Computed values

Be4KP3 in P-43m / DFT-HSE06 / calculated energy gap 0.00 eV
GeTi5 in P63/mmc / DFT-r2SCAN / volume 16.7 Å³ per atom
MgBe8C3N2 in I-4m2 / r²SCAN+rVV10 / formation energy from the elements -0.61 eV atom⁻¹
Br12Cs4Er2GaIn in P-1 / r²SCAN+rVV10 / volume 37.7 Å³ per atom
CoLaO5Sr2 in Pmma / DFT-HSE06 / calculated minimum direct band gap 2.88 eV / theoretical density 6.08 g/cc
C4NbTi3 in Cmmm / DFT-r2SCAN / magnetic moment per atom 0.00 μB per atom
Cs2EuO2 in P-1 / DFT-r2SCAN / theoretical density 4.22 g/cc / E_compound − E_competing phases 3 meV atom⁻¹ / cohesive energy (E_coh) 3.82 eV atom⁻¹ / electronic DOS g(E_F) 0.78 per eV per atom
AsNiRu in P4/nmm / a learned potential, on a structure that the potential relaxed and DFT didn't / volume after relaxation with a machine-learning interatomic potential instead of DFT 12.94 Å³ per atom / formation energy from a machine-learning potential on its own relaxed structure without DFT relaxation -0.200 eV atom⁻¹ / MLIP energy above competing phases (MLIP-relaxed structure, no DFT relaxation) 89 meV atom⁻¹
CrF6Na in R-3 / r²SCAN+U / formation energy from the elements -2.55 eV atom⁻¹
Cu5O4 in P-1 / r²SCAN+U / calculated minimum direct band gap 1.17 eV
Mg3NTe2 in R-3m / r²SCAN+rVV10 / magnetic moment per atom 0.00 μB per atom
CoFe6PtRh in P-3m1 / DFT-r2SCAN / maximum local moment m_max 3.21 μ_B / volume magnetization μ_0M 2.18 T / absolute value of the spin polarization at E_F 43 % / min(E_non-FM) − E_FM 60 meV per magnetic atom